- AlCuSTe in Cc: r²SCANh static dielectric constant ε0 8.9
- GaO4Sb in Cmmm: r²SCANh static dielectric constant ε0 11.6
- Mn3Na5O10Sb2 in P1: r²SCAN+U, with PBEsol+U's ε∞ static dielectric constant ε0 16.9
- V2O5 in Pmmn: HSE06 static dielectric constant ε0 12.8; vs experimental value: static permittivity 13.84
- AlNiO6Te in Pc: r²SCAN+U, with HSE06's ε∞ static dielectric constant ε0 11.0
- wurtzite-derived Mg2N3Sb: HSE06 static dielectric constant ε0 8.6
- As2Ba5O2 in P4/mmm: r²SCAN static dielectric constant ε0 46.6
- AgCs2NbS4 in Fddd: HSEsol static dielectric constant ε0 7.1
- Mg4O5V in I4/m: r²SCAN+U, with HSE06's ε∞ static dielectric constant ε0 9.5
- tialite (Al2O5Ti): HSE06 static dielectric constant ε0 14.5
- Ca2H4Pd in I4/mmm: HSEsol static dielectric constant ε0 16.1
- RaZr6O13 in P-1: r²SCANh static dielectric constant ε0 24.5
- GeHfS3 in Pnma: r²SCAN+rVV10 static dielectric constant ε0 15.7
- Cu2CoSiO5 in C2/m: r²SCAN+U, with HSE06's ε∞ static dielectric constant ε0 6.9
- BaCdO2 in Pnma: r²SCANh static dielectric constant ε0 17.0
- Ca3O12Ti5 in R-3c: r²SCAN+U, with PBEsol+U's ε∞ static dielectric constant ε0 12.9
- As2GeMg in I-42d: r²SCANh static dielectric constant ε0 11.3
- SmAlO3 in Pnma: PBE0 static dielectric constant ε0 18.6; vs experimental value: static permittivity 19
- O5Sc2Zn2 in R3m: HSE06 static dielectric constant ε0 14.8
- Mg2Si2AsP3 in C2: r²SCANh static dielectric constant ε0 9.9
- calcium ferrite-type Al2MgO4 in Pnma: r²SCAN0 static dielectric constant ε0 14.3; vs experimental value: Al2MgO4 (spinel, Fd-3m): static permittivity 8.6 (at 1 MHz)
- BeS4Zn3 in I-42m: r²SCANh static dielectric constant ε0 8.1
- CdO5Zr2 in Cmcm: HSE06 static dielectric constant ε0 13.9
- Cu2CdSiTe3S in Cm: r²SCANh static dielectric constant ε0 10.9
- FeO4RhZn in Imma: r²SCAN+U, with HSE06's ε∞ static dielectric constant ε0 13.4
- InGa7O12 in P-1: r²SCANh static dielectric constant ε0 10.5
- GaNaO2 in R-3m: r²SCANh static dielectric constant ε0 9.8
- LuGaO3 in P63cm: r²SCAN static dielectric constant ε0 12.1
- pyrochlore Ge2O7Y2 in Fd-3m: r²SCAN static dielectric constant ε0 16.7
- ordered Ge0.5Si0.5O2 in I-4: r²SCAN static dielectric constant ε0 4.3
- Sr4CaO5 in I4/m: PBE0 static dielectric constant ε0 19.4
- cadmium thiogallate (CdGa2S4): r²SCAN static dielectric constant ε0 8.7; vs experimental value: static permittivity 9.6 (along c, 300 K)